Compound & Space group & System & Theory & Remark & Result \\
\hline
MgB2C2 & Cmce & (001) surface & DFT (r2SCAN) & on (001), C next to Mg, H to C & final-state energy for CH$_{4}$ dissociation onto adjacent sites (r2SCAN) -1.08 eV \\
monoclinic KCdAlP$_{2}$ & P2/m & neutral Cd vacancy defect, Cd-rich conditions & DFT (r2SCAN) & - & defect formation enthalpy ΔH$_{f}$ 2.3 eV \\
TmCu3I3Br3 & P-31m & - & DFT (r2SCAN) & 4f levels left out & calculated bandgap energy 1.9 eV \\
LiSrYMg3N4 & C2/m & - & hybrid DFT (HSE06) & - & calculated bandgap energy 2.8 eV \\